Computed values

## Na2VOF4 (C2/c), at 300 K
r2SCAN+U results
lattice thermal conductivity: 1.2 W/(m K)
isotopically pure lattice thermal conductivity: 1.2 W/(m K)
lattice thermal conductivity in 100 nm grains: 1.2 W/(m K)
lattice thermal diffusivity: 0.46 mm²/s
isochoric heat capacity: 2.67 MJ/(m³ K)
heat capacity weighted anharmonic linewidth percent of frequency: 7.1

## AgMg(CO3)2 (P-1), at 300 K
DFT (r2SCAN) results
lattice thermal conductivity (a): 8.6 W/(m K)
lattice thermal conductivity (b): 6.4 W/(m K)
lattice thermal conductivity (c): 6.2 W/(m K)

## Hf2Si (I4/mcm), at 600 K
DFT (r2SCAN) results
remark: metallic, and in good metals electrons carry most of the heat; by r2SCAN, their part is 32 W/(m K) at 300 K; the lattice part leaves out scattering by electrons, so may be too high
lattice thermal conductivity (a): 20 W/(m K)
lattice thermal conductivity (b): 20 W/(m K)
lattice thermal conductivity (c): 22 W/(m K)

## ErNaO₈S₂ (P2₁/m, No. 11), 300 K
DFT (r2SCAN) results
lattice thermal conductivity (a): 2.1 W/(m K)
lattice thermal conductivity (b): 2.1 W/(m K)
lattice thermal conductivity (c): 0.95 W/(m K)